[PBEsol] Pd4HfSc3 (11-20) surface (R-3m, No. 166), 11.6 Å thick film: work function = 3.67 eV
[LDA] PdZrSrTe3 (010) surface (P21/m, No. 11), 6.2 Å thick film: work function = 4.46 eV
[HSE06] V6Mo (C2/m), (100) surface, 17.8 Å film: work function = 4.03 eV
[HSE12s] SnPt8 (001) surface (I4/mmm, No. 139), 7.9 Å thick film: work function = 5.37 eV